Calculated properties

SnSiO4 (space group Cmmm) by r2SCAN meta-GGA -> volume per atom 10 A^3/atom
ordered Ga$_{0.5}$Al$_{0.5}$P (space group Cm, no. 8), +1.2% uniaxial strain along [010] by r2SCAN meta-GGA -> direction-averaged hole mass m$_{h}$ (harmonic mean) 0.382 mₑ, energy difference ΔE with respect to the unstrained lattice 1.328 meV/atom, applied uniaxial stress (σ > 0 for tension) 1.736 GPa
ordered HfS$_{1.5}$Se$_{0.5}$ (space group P3m1, no. 156), +2.25% shear strain between [0001] and [11-20] by MACE-MPA-0+D3(BJ) (machine-learned potential) -> energy difference ΔE with respect to the unstrained lattice 0.242 meV/atom, shear stress τ 0.160 GPa
PdNa$_{2}$C$_{2}$ (space group P$\bar{3}$m1, no. 164) by PBEsol+SOC -> direction-averaged hole mass m$_{h}$ (harmonic mean) 0.750 mₑ
Al$_{2}$Cu$_{3}$Ag$_{3}$ (space group R$\bar{3}$m, no. 166) by SevenNet-l3i5 (machine-learned potential) -> lowest optical phonon frequency at Γ (imaginary shown as negative) 48.45 cm^-1
TaVO5 (space group I4mm), at 4 GPa by DFT (PBEsol) -> change in cell volume -2.650 %
Ga$_{3}$In$_{5}$Te$_{3}$Se$_{5}$ (space group Cm, no. 8), -3% uniaxial strain along [010], other dimensions held by SevenNet-l3i5+D3(BJ) (machine-learned potential) -> energy difference ΔE with respect to the unstrained lattice 4.633 meV/atom, applied uniaxial stress (σ > 0 for tension) -1.667 GPa
ordered Ti$_{0.5}$Zr$_{0.5}$Te$_{2}$ (space group P2/m, no. 10), at 4 GPa by DFT-LDA -> D(E) averaged from about 0.2 eV below to about 0.2 eV above E$_{F}$ 0.387 states/eV per atom
Nb$_{2}$LaInO$_{7}$ (space group I$\bar{4}$m2, no. 119) by SevenNet-l3i5 (machine-learned potential) -> E$_{form}$ -2.5 eV atom⁻¹
NbLuN$_{2}$Br$_{2}$, two-dimensional crystal, on the lattice of ScNbN2Br2 by HSE06 hybrid DFT -> calculated VBM–CBM gap 1.7 eV
hexagonal zinc telluride (space group P6$_{3}$mc, no. 186) by r2SCAN meta-GGA -> effective mass of electrons 0.12 mₑ [observed: ZnTe (cubic (Td), F-43m): electron mass = 0.12 m_e (single crystal)]
ordered Hg$_{0.25}$Zn$_{0.75}$Te (space group P3m1, no. 156), +1.5% biaxial strain in the (11-20) plane by Stillinger-Weber (force field) -> energy difference ΔE with respect to the unstrained lattice 3.173 meV/atom, direction-averaged in-plane stress σ$_{ip}$ (positive for tension) 1.119 GPa
Mo$_{2}$Ti$_{5}$C$_{3}$N$_{4}$ (space group Imm2, no. 44), +3% biaxial strain in the (100) plane, other dimensions held by DFT (PBEsol) (remark: doubtful: the average over energy may be far from the value at the Fermi level itself, and can even change the other way) -> D(E) averaged from about 0.4 eV below to about 0.4 eV above E$_{F}$ 0.450 states/eV per atom
Al$_{2}$GaIn$_{2}$Sb$_{5}$ (space group Imm2, no. 44) by MACE-MPA-0 (machine-learned potential) -> volume per atom 32 A^3/atom
calcium difluoride (CaF$_{2}$) (space group Fm$\bar{3}$m, no. 225), +2.25% shear strain between [001] and [110] by DFT (PBEsol) -> lowest optical phonon frequency at Γ (imaginary shown as negative) 239.4 cm^-1, mean clamped-ion dielectric constant 2.316, isotropically averaged refractive index n(λ → ∞) 1.522 [observed: unstrained CaF2 (Fm-3m): electronic permittivity = 2.06; unstrained CaF2 (fluorspar, Fm-3m): refractive index = 1.434 (at 589 nm)]
PbSe, sheet by DFT-LDA -> mean 2D Young's modulus 57.79 N/m